{"compound": "α-cristobalite SiO2(101) with 4.9 single silanols per nm²", "system": "band of the bend of CH bonded to two C (mixed with the C-C stretch of CH bonded to two C; the 3rd highest in wavenumber of 7 such; one mode per cell) at the reacting site after the step O-H* + SiPh(OMe)3 → O-SiPh(OMe)2* + MeOH, 1.6 nm² cell", "method": "DFT (PBEsol)", "remark": "not checked against measurements; the product may have lower forms", "infrared band strength per cell for out-of-plane polarisation [km/mol]": 7.4}
{"compound": "uncovered (0001) face of ruthenium", "system": "band of the rock of CH3 bonded to N (mixed with the skeletal bend at N bonded to two C and two Ru; Hf-N stretch of N bonded to two C and Hf; the 4th highest in wavenumber of 4 such; 2 modes per cell) at the reacting site after the step Hf(NMe2)4 → Hf(NMe2)3* + NMe2*, computational cell 1.0 nm² in area", "method": "r2SCAN+rVV10", "remark": "not checked against measurements; the product may have lower forms", "infrared band strength per cell for out-of-plane polarisation [km/mol]": 5.0}
{"compound": "Si(001)-(2×1) slab with the remaining surface sites passivated by hydrogen", "system": "band of the scissor of SiH2 bonded to Cl and Si (one mode per cell) at the reacting site after the step SiH2Cl2(g) → SiH2Cl* + Cl* (at the two atoms of one dimer (bare Si and bare Si)), computational cell 2.4 nm² in area", "method": "r2SCAN+rVV10", "remark": "not checked against measurements; this method's intensities are noisy on Si and Ge, and weak ones by twofold or more; the product may have lower forms", "infrared band strength per cell for out-of-plane polarisation [km/mol]": 8.3}
{"compound": "bare Mo(110)", "system": "band of the rock of CH3 bonded to C (mixed with the C-C stretch of CH3 bonded to C; the lower in wavenumber of 2 such; one mode per cell) at the reacting site after the step EtSH → SEt* + H* (EtSH dissociates at a bond to H), 1.1 nm² cell", "method": "r2SCAN+rVV10", "remark": "not checked against measurements; the product may have lower forms", "infrared band strength per cell for out-of-plane polarisation [km/mol]": 2.5}
{"compound": "H-passivated Si0.5Ge0.5(100)-2×1 surface with one H atom per dimer atom", "system": "band of the Ge-H stretch of GeH bonded to two Ge and Si (one mode per cell), computational cell 1.2 nm² in area", "method": "DFT (PBEsol)", "remark": "not checked against measurements; one random arrangement of the alloy; rough, from few k-points", "in-plane IR intensity per cell (x + y) [km/mol]": 58}
{"compound": "hydroxylated monoclinic HfO2(-111), with 2.3 terminal OH and 2.3 bridging OH per nm²", "system": "band of the bend of OH bonded to two Hf (the lower in wavenumber of 2 such; 2 modes per cell) at the reacting site before the step O-H* + SiMe3(NMe2) → O-SiMe3* + HNMe2, 1.3 nm² cell", "method": "DFT (PBEsol)", "remark": "not checked against measurements", "infrared band strength per cell for out-of-plane polarisation [km/mol]": 44}
{"compound": "H-terminated Ge(100)-(2×1) (one H per dimer atom)", "system": "band of the antisymmetric Hf-N stretch of N bonded to two C and Hf (mixed with the rock of CH3 bonded to N; one mode per cell) at the reacting site after the step Ge-H* + Hf(NEtMe)4 → Ge-Hf(NEtMe)3* + HNEtMe, computational cell 1.3 nm² in area", "method": "DFT (PBEsol)", "remark": "not checked against measurements; the product may have lower forms", "infrared band strength per cell for out-of-plane polarisation [km/mol]": 0.2}
{"compound": "hydroxylated m-ZrO2(-111) with 4.5 bridging OH/nm²", "system": "band of the bend of OH bonded to two Zr (the 2nd highest in wavenumber of 4 such; one mode per cell) at the reacting site after the step O-H* + MoO2Cl2 → O-MoO2Cl* + HCl, computational cell 1.3 nm² in area", "method": "DFT (PBEsol)", "remark": "not checked against measurements; the product may have lower forms", "infrared band strength per cell for out-of-plane polarisation [km/mol]": 1.4}
{"compound": "β-Si3N4(0001) with NH2 and NH coverages of 6.0 and 6.0 nm⁻²", "system": "band of the antisymmetric C-H stretch of CH3 bonded to Si (4 modes per cell) at the reacting site after the step N-H* + SiMe2(NMe2)2 → N-SiMe2(NMe2)* + HNMe2, computational cell 1.5 nm² in area", "method": "rev-vdW-DF2", "remark": "not checked against measurements; the product may have lower forms", "infrared band strength per cell for out-of-plane polarisation [km/mol]": 17}
{"compound": "hydroxylated cubic bixbyite In2O3(111) at a bridging OH coverage of 3.4 per nm²", "system": "band of the In-O stretch of OH bonded to Hf and In (mixed with the skeletal bend at Hf bonded to three Cl and two O; skeletal bend at OH bonded to three In; one mode per cell) at the reacting site after the step O-H* + HfCl4 → O-HfCl3* + HCl, computational cell 1.8 nm² in area", "method": "DFT (PBEsol)", "remark": "not checked against measurements; the product may have lower forms; less sure, as it couples to atoms that were held", "infrared band strength per cell for out-of-plane polarisation [km/mol]": 17}
{"compound": "clean Si0.75Ge0.25(001)-2×1", "system": "band of the Si-H stretch of SiH bonded to Ge and two Si (one mode per cell) at the reacting site after the step Si2H6(g) → Si2H5* + H* (at the two atoms of one dimer (bare Si and bare Si)), computational cell 2.4 nm² in area", "method": "DFT (PBEsol)", "remark": "not checked against measurements; the product may have lower forms; rough, from few k-points", "in-plane IR intensity per cell (x + y) [km/mol]": 6.1}
{"compound": "hydroxylated α-Al2O3(0001) (15.3 bridging OH/nm²)", "system": "band of the umbrella of CH3 bonded to O (3 modes per cell) at the reacting site after the step O-H* + Hf(OMe)4 → O-Hf(OMe)3* + MeOH, computational cell 1.4 nm² in area", "method": "DFT (PBEsol)", "remark": "not checked against measurements; the product may have lower forms", "infrared band strength per cell for out-of-plane polarisation [km/mol]": 0.4}
{"compound": "GaN(0001) with Ga on-top site coverages θ(NH2) = 0.75 and θ(NH3) = 0.25", "system": "band of the Ga-N stretch of NH2 bonded to Ga (mixed with the torsion of NH2 bonded to Ga; motion of the slab's own bonds; 10 modes per cell), computational cell 1.0 nm² in area", "method": "rev-vdW-DF2", "remark": "not checked against measurements; the slab has an unscreened polarization field", "infrared band strength per cell for out-of-plane polarisation [km/mol]": 99}